tetragonal Ca₄ClSbSe₂ (space group I4/mmm) | r2SCAN | K_0: 43 GPa
cubic GeIrTa (space group P4̄3m) | PET-MAD-S 1.6 (machine-learned potential) | K_0: 142 GPa
hexagonal gallium(III) arsenide (space group P6₃/mmc), constrained to the AlAs lattice | GFN1-xTB (tight binding) (remark: doubtful: it relaxed to a cell whose proportions differ from the given one's by over 8%) | K_0: 132 GPa; vs measured: unstrained GaAs (cubic, F-43m): bulk modulus = 75 GPa
tetragonal CoMn₅Zn₄ (space group P4/mmm) | PBEsol | K_0: 148 GPa
trigonal Cr₄Se₈V (space group P3̄m1) | SevenNet-l3i5 (machine-learned potential) | K_0: 45 GPa
trigonal GeMn₂Rh₃ (space group P3̄m1) | rVV10 | K_0: 184 GPa
orthorhombic Ag₆AlMg₅ (space group Immm) | r2SCAN | K_0: 76 GPa
orthorhombic lithium nitridoferrate(II) (space group Immm) | r2SCAN (remark: doubtful: this method may have relaxed the cell to another structure than the given one) | K_0: 51 GPa